hybrid DFT (HSE06) run on Hf4N4Cl3Br, 2D slab finished: calculated direct band gap = 3.260 eV
PET-OMat-S (machine-learned potential) run on PtCoAl (space group P3m1) finished: elastic stiffness coefficient c44 = 64.69 GPa, Poisson's ratio (Voigt–Reuss–Hill average) = 0.319, polycrystalline longitudinal sound velocity = 4.719 km/s, v_t (polycrystal) = 2.431 km/s, θ_D^el = 339.6 K